First-principles data

According to r²SCAN, the (201) face of Y$_2$Cu$_8$InSn (No. 115) has a specific surface energy of 1.3 J m-2. At the r²SCAN level, the (010) face of CdZnAs$_4$ (No. 14) shows a specific surface energy of 0.5 J m-2. According to r²SCAN, the (102) face of NaLiMg$_2$Zn$_2$Al$_2$Te$_8$ (No. 81) has a specific surface energy of 0.3 J m-2. According to r²SCAN+U+rVV10, the (0001) face of brucite-type nickel dihydroxide has a specific surface energy of 0.3 J m-2. According to r²SCAN, the (310) face of MgHf$_4$N$_5$ (No. 87) has a specific surface energy of 1.7 J m-2. According to r²SCAN, the (01$\bar{1}$2) face of MgCu$_3$ (No. 166) has a specific surface energy of 1.4 J m-2. At the r²SCAN level, the (203) face of FeAl$_3$Sb$_4$ (No. 115) (remark: may be polar) shows a specific surface energy of 0.7 J m-2. At the r²SCAN+U level, the (11-20) surface of CaLa3Al6Th2O18 (P321) shows a specific surface energy of 1.4 J m-2. At the r²SCAN+rVV10 level, the (0001) face of Mg$_2$MnN$_2$ (No. 164) shows a specific surface energy of 0.8 J m-2. According to PBEsol, the (116) face of MgCu$_2$Si$_2$ (No. 139) has a specific surface energy of 1.2 J m-2. According to r²SCAN, the (101) face of Fe$_4$Ni$_5$Al$_{10}$ (No. 87) has a specific surface energy of 2.1 J m-2. At the r²SCAN level, the (110) face of K$_2$(NO$_2$)(NO$_3$) (No. 26) shows a specific surface energy of 0.2 J m-2.